At the r2SCAN+rVV10 level, the reaction [C5H4N]* + Ru(tmm)(CO)3 → [C5H4N]Ru(tmm)(CO)2* + CO (Ru(tmm)(CO)3 = tricarbonyl(trimethylenemethane)ruthenium) at a full inhibitor layer of pyridine (bound by pyridine → C5H4N* + H*; 3.8 per nm²) on bare TiSi$_{2}$ (C54) (001) (1.57 nm² cell) (remark: not checked against measurements; from a constrained structure, not a true saddle; the slab has a lower form) shows a saddle-point energy relative to the isolated reactants of 3.63 eV and a barrier height measured from the adsorbed state of 4.32 eV.

According to DD-RSH-CAM, Na on B's site in Al7BN8 in Cm (an ordered alloy) has a PL band width W(300 K) for electron capture by the -1 state of 0.65 eV.

According to PW6B95-D3(BJ)//ωB97X-D3(BJ), the formation of CoH(SiHCl$_{2}$)(CO)$_{2}$(NO) from Co(CO)$_{2}$(NO) and SiH$_{2}$Cl$_{2}$ by gas-phase oxidative addition (remark: the same calculation in ωB97M-V missed its lab check on transition metals' reaction enthalpies; spin-contaminated; the bond is only partly broken in the product) has an enthalpy of reaction at 298 K of -43.2 kJ mol⁻¹.

According to DFT-r2SCAN, wurtzite AlN alloyed with Zn and Zr at 16.7% and 16.7% of the cation sites, respectively (stress-free, one quasi-random Al32Zn8Zr8N48 cell) (remark: not checked against measurements) has a cell length a of 3.225 Å and a lattice parameter c of 5.072 Å.

At the ωB97M-V//ωB97X-D3(BJ) level, the loss of H⁻ from SiH$_{2}$I$_{2}$ on gas-phase electron attachment to leave neutral SiHI$_{2}$ (remark: not checked against measurements) shows an E$_{th}$ (thermochemical, 0 K) of 2.94 eV.

At the rev-vdW-DF2 level, the band of the Ga-O stretch of OH2 bonded to Ga (mixed with the torsion of OH bonded to Ga; 3 modes per cell) on GaN(0001) slab with its topmost Ga atoms present as 75% Ga–OH and 25% Ga–H$_{2}$O (1.0 nm² cell) (remark: the slab has an unscreened polarization field) shows an intensity-weighted average harmonic wavenumber of 470 1/cm.

At the r2SCAN+rVV10 level, an MFM capacitor of tetragonal (P4mm) PbTiO$_{3}$ (001) with its VN(001) top and bottom electrodes shorted (17 cation planes thick, ending in PbO, rock-salt VN strained to fit the film, abrupt single-domain model, planes counted from the interface that the polarization points away from) (remark: not checked against measurements; the electrode is strained by up to 5.3%) shows an out-of-plane polar cation–anion displacement δ$_{z}$ in cation plane 13 of 0.47 Å, an out-of-plane polar cation–anion displacement δ$_{z}$ in cation plane 14 of 0.33 Å, an out-of-plane polar cation–anion displacement δ$_{z}$ in cation plane 15 of 0.45 Å, an out-of-plane polar cation–anion displacement δ$_{z}$ in cation plane 16 of 0.33 Å and an out-of-plane polar cation–anion displacement δ$_{z}$ in cation plane 17 of 0.34 Å.

According to r2SCAN with semicore states, an O atom (bonded to 3 In and 1 Zn at 2.00 to 2.16 Å) in amorphous 5:1:3 indium-gallium-zinc oxide (defect-free, quenched sample 1) (remark: such values missed their lab check; a learned potential made the glass) has an oxygen-17 quadrupolar coupling C_Q of -1.33 MHz.

According to LAK on r2SCAN geometries, a Zn atom (neighbours O at 2.01, 2.06, 2.11, 2.16 and 2.28 Å; nearest metal Zn at 2.91 Å; 5.28 Å from the defect) at an O vacancy holding one H (charge 0; as H on metal; the missing O was bonded to 1 In, 1 Ga and 2 Zn; nearest metals Ga at 1.9 Å, Zn at 2.0 Å, In at 2.2 Å, Zn at 2.7 Å and Ga at 3.5 Å) in low-density a-InGaZnO$_{4}$ (ρ = 5.53 g/cm³) (remark: not checked against measurements; a learned potential made the glass; it may ionize in a larger cell; the isotropic part lacks core polarization; this form is never the stable one in HSE06) has a ⁶⁷Zn Fermi contact coupling constant of 27.6 MHz, a smallest-magnitude principal value of the ⁶⁷Zn hyperfine tensor of 26.5 MHz, an intermediate-magnitude ⁶⁷Zn A-tensor principal component of 26.9 MHz and a ⁶⁷Zn hyperfine principal value (largest in magnitude) of 29.3 MHz.

At the detailed balance with unit sticking on rev-vdW-DF2 level, chd adsorbed on Ru/Si-terminated CsCl-type RuSi(110) (chd: 1,3-cyclohexadiene) (remark: this method missed its lab check on binding energies) shows a common logarithm of the desorption rate coefficient k$_{des}$ in s⁻¹ at 200 °C of 2.6, a common logarithm of the desorption rate coefficient k$_{des}$ in s⁻¹ at 300 °C of 5.3 and a common logarithm of the desorption rate coefficient k$_{des}$ in s⁻¹ at 400 °C of 7.1.

According to r2SCAN+rVV10, the reaction O-[C4H12NSi]* + Hf(MeCp)2Me(OMe) → O-Hf(MeCp)2(OMe)* + [C4H12NSi]Me (Hf(MeCp)2Me(OMe) = methoxo(methyl)bis(methylcyclopentadienyl)hafnium) at a full inhibitor layer of bis(dimethylamino)dimethylsilane (bound by SiMe2(NMe2)2 + H* → SiC4H12N* + C2H7N; 2.1 per nm²) on amorphous SiO2 with 4.1 OH per nm² (1.45 nm² cell) (remark: not checked against measurements; one patch of a glass that a learned potential made; the slab has a lower form) has an E(adsorbed products) − E(separated reactants) of -0.21 eV and a reaction energy from the separated reactants to the separated products of -0.26 eV.

At the PBEsol ΔSCF on HSE06 geometries level, the mean line of the regular As atoms inside the In0.5Ga0.5As in a stack of As-terminated In$_{0.5}$Ga$_{0.5}$As(001) capped with Al$_{2}$O$_{3}$ (remark: one small model of the interface; the alloy is an ordered stand-in) shows a ΔE$_{B}$(As 3d) relative to AsH$_{3}$(g) (solid from E$_{VBM}$ of In$_{0.5}$Ga$_{0.5}$As, gas from E$_{vac}$) of -8.05 eV.

At the transition-state theory on r2SCAN+rVV10 level, the reaction B-C + NH3 → B-NH2 + H-C of one molecule with one B-C bond in SiBCN (amorphous, 8 at% H, model formula Si$_{28}$B$_{24}$N$_{54}$C$_{8}$H$_{10}$) (at one 1.72 Å bond picked for a low transition state, with the attacked B bonded to 1 N and 2 C, and the leaving C to 4 B at angles of 87°, 109° and 119° to the bond) (remark: not checked against measurements; the glass is a bond-switching model; this glass's gap and easiest reactions may be those of defects; no tunnelling or back reaction) shows a log10 of the rate constant in s⁻¹ from the pre-reaction complex at 400 °C of 5.9, a log10 of the reaction rate per bond in s⁻¹ at 400 °C, in equilibrium with the gas at 1 bar of 5.7, a log10 of the rate constant in s⁻¹ from the pre-reaction complex at 900 °C of 9.1 and a log10 of the reaction rate per bond in s⁻¹ at 900 °C, in equilibrium with the gas at 1 bar of 5.5.

At the rev-vdW-DF2//r2SCAN+rVV10 level, the CF$_{3}$COOH/α-Al$_{2}$O$_{3}$(0001) adsorption system, fluorinated surface with 15.3 bridging fluorine atoms/nm² (coverage 0.73 per nm², intact) (remark: not checked against measurements) shows a binding energy to the surface (negative if bound) of -0.26 eV.

According to r2SCAN (VASP), P_Ru at the ISF on the (111) plane in Ru in No. 225 (remark: this method missed its lab check; the reference site may not be converged) has a change in fault energy per 1% of sites, estimated for a dilute random solid solution of 26.3 mJ/m².

At the DLPNO-CCSD(T)/CBS//B3LYP-D4 plus ωB97M-V/SMD solvation level, the process HF + Ti(OH)$_{3}$(OTiF(OH)$_{2}$) → TiF$_{2}$(OH)$_{2}$ + Ti(OH)$_{4}$ in the aqueous phase (undissociated molecules at 1 mol/L in pure water, no explicit solvent) (remark: checked against only a few measurements; the continuum hydrates HF too weakly) shows a change in Gibbs energy on reaction at 25 °C of -23.3 kJ mol⁻¹.

According to ωB97M-V//ωB97X-D3(BJ), the gas-phase dissociative ionization e⁻ + ZnMe2(PMe3) → ZnMe(PMe3)⁺ + CH3 + 2 e⁻ (remark: not checked against measurements) has an E$_{th}$ (thermochemical, 0 K) of 7.54 eV.

According to DLPNO-CCSD(T)/CBS//B3LYP-D4 plus ωB97M-V/SMD solvation, the aqueous cleavage of the Si-N bond of Si(NH2)3-NH2 (a cluster model of silicon nitride) by H2O2 (keeping its O-O bond) (3 further explicit waters, etchant at 1 mol/L, associative path) (remark: this method missed its lab check; ωB97M-V's Si-N barriers are far below those from measured etch rates) has a largest free energy barrier at 25 °C measured from the reactants or any preceding minimum of 58.9 kJ mol⁻¹ and a base-10 logarithm of the per-bond Eyring rate in s⁻¹ at 25 °C and an etchant concentration of 1 mol L⁻¹ of 2.5.

According to PBEsol on r2SCAN geometries, an interstitial Zn atom in borosilicate glass with a B:Si ratio of 4:15 (charge 0, mean over cells) (remark: not checked against measurements; the glass is a bond-switching model) has an activation barrier for moving 10 Å from the ground-state site of 0.81 eV.

At the a mean-field microkinetic model on r2SCAN+rVV10//rev-vdW-DF2 (worse than guessing on published processes) level, the Rh(acac)(CO)$_{2}$/SiH$_{4}$ thermal ALD process for Rh on Rh(211) (doses: 10 Pa for 2 s then 100 Pa for 10 s, with 5 s purges, acac: acetylacetonate) (remark: this model missed its lab check; every site acts as a step edge in the model; the precursor already loosens a ligand as it lands; the model has no sink for the precursor's carbon, so any that stays limits growth; saturation is unsure, as dense layers rebuild the surface; the slab's lower magnetic state isn't used; no growth of Rh, with solid Si favoured; that may be false, as this functional puts deposition too far uphill) shows a net growth per cycle of rhodium at a deposition temperature of 200 °C of 0.00 atoms/nm², a net growth per cycle of rhodium at a deposition temperature of 300 °C of 0.00 atoms/nm² and a net growth per cycle of rhodium at a deposition temperature of 400 °C of 0.00 atoms/nm².

According to DFT (LDA), Ti-doped t-ZrO$_{2}$ (P42/nmc, 12.5% Ti on cation sites) (stress-free, one quasi-random Zr28Ti4O64 cell) (remark: the same calculation in r2SCAN+rVV10 missed its lab check) has an E − E_Pca2_1 of 7.9 meV per formula unit.

At the HSE06-D3(BJ)//r2SCAN+rVV10 level, the reaction Y* + 3 F* + HCOOH(g) → Y vacancy + YF2(HCOO)(g) + HF(g) at a top Y atom (originally bonded to 3 O and 3 F) on fluorinated bixbyite Y2O3(111), with 3.1 F per nm² (1.94 nm² cell) (remark: r2SCAN+rVV10 missed its lab check on which materials etch) shows an overall reaction energy per removed atom of 8.13 eV.

According to RPBE//rev-vdW-DF2, AlH2(Me-amd) adsorbed on Al-terminated RuAl(100) (Me-amd: N,N'-dimethylacetamidinate) (remark: the same calculation in rev-vdW-DF2 missed its lab check) has a ΔE$_{ads}$ (negative for stable adsorption) of -1.32 eV and a formation energy relative to Al(s), CH$_{4}$(g), NH$_{3}$(g) and H$_{2}$(g) of 3.66 eV.

According to r2SCAN-D4//ωB97X-D3(BJ), dissociative electron attachment to gas-phase SnH$_{2}$(vinyl) yielding C$_{2}$H$_{3}$⁻ and neutral SnH$_{2}$ (remark: not checked against measurements) has an E$_{th}$ (thermochemical, 0 K) of 1.58 eV.

According to HSE06 on r2SCAN geometries, a Zn atom (neighbours O at 1.92, 1.93 and 1.99 Å; H at 1.73 Å; nearest metal Zn at 2.88 Å; 1.73 Å from the defect) at interstitial H (charge 0; as H on metal; nearest metals Zn at 1.7 Å, Zn at 1.7 Å, Zn at 2.8 Å, Zn at 3.0 Å and Zn at 3.1 Å) in amorphous 1:3:6 indium-gallium-zinc oxide (remark: a learned potential made the glass; the structure isn't a minimum in HSE06; the isotropic part lacks core polarization; this form is never the stable one in HSE06) has a ⁶⁷Zn Fermi contact coupling constant of -27.6 MHz, a smallest-magnitude principal value of the ⁶⁷Zn hyperfine tensor of -16.6 MHz, an intermediate-magnitude ⁶⁷Zn A-tensor principal component of -31.9 MHz and a ⁶⁷Zn hyperfine principal value (largest in magnitude) of -34.4 MHz.

According to DFT-HSE06, Ge on Si's site next to interstitial N in diamond cubic Si in Fd-3m (charge 0, spin 1/2, about Cs symmetry, nucleus: Si with 1 N at 1.76 Å, 2 Si at 2.33 Å and 1 Ge at 2.49 Å, 3.0 Å from the atom with the most spin) has a Voronoi atomic spin population ρ of 0.015 electrons, a N$_{s}$↑ − N$_{s}$↓ in the atom's PAW sphere of 0.006 electrons, a p-orbital spin population in the atom's PAW sphere of 0.004 electrons and a d-projected spin magnetization within the atom's PAW sphere of 0.001 electrons.

According to r2SCAN+rVV10//rev-vdW-DF2, the reaction Ni(EtCp)2* → Ni(EtCp)* + (EtCp)* on Ni/Si-terminated NiSi(111) (remark: the same calculation in rev-vdW-DF2 missed its lab check; only an estimate, as no saddle converged) has an activation barrier relative to the adsorbed reactant of 0.49 eV and an apparent activation energy relative to the gas-phase reactant of -1.53 eV.

At the LAK on r2SCAN geometries level, an O atom (bonded to 2 In and 1 Ga; 3.97 Å from the defect) at interstitial H (charge -1; as a hydroxyl; nearest metals Zn at 2.5 Å, In at 2.8 Å, In at 2.8 Å, Ga at 3.0 Å and Ga at 3.1 Å) in amorphous 4:1:1 indium-gallium-zinc oxide (remark: such values missed their lab check; a learned potential made the glass; it may ionize in a larger cell; metals trap two of the electrons, and in HSE06 such forms are almost never as stable as charge +1) shows an oxygen-17 quadrupolar coupling C_Q of 5.24 MHz.

At the RPBE-D3//r2SCAN+rVV10 level, EtSH adsorbed on bare monoclinic HfO2(001) (coverage 0.95 per nm², reacted: split into C2H5S (on Hf) and H (on O), 1 S-H bond opened) (remark: not checked against measurements; the surface is metastable, as it has a lower form; other products may be lower) shows a reactive chemisorption energy, gas-phase reference (negative = exothermic) of -1.49 eV.

According to ωB97M-V without VV10//ωB97X-D3(BJ), gaseous Pt(PF3)2 (name: bis(trifluorophosphine)platinum) has a permanent electric dipole moment of 0.71 D.

According to DFT-r2SCAN, an O atom (bonded to 1 In, 1 Ga and 2 Zn; 2.88 Å from the defect) at an O vacancy (charge 0; the missing O was bonded to 2 In and 2 Zn; nearest metals Zn at 1.6 Å, In at 1.7 Å, In at 2.4 Å, Zn at 2.4 Å and Zn at 3.7 Å) in amorphous 2:1:3 indium-gallium-zinc oxide (remark: such values missed their lab check; a learned potential made the glass) has an oxygen-17 quadrupolar coupling C_Q of -3.46 MHz and an EFG tensor asymmetry of 0.49.

According to r2SCAN-D4//ωB97X-D3(BJ), the gas-phase dissociative ionization e⁻ + tBuCl → CH3CCl(CH2)CH3⁺ (rearranged) + H + 2 e⁻ (parent molecule: tert-butyl chloride) has an E$_{th}$ (thermochemical, 0 K) of 11.08 eV.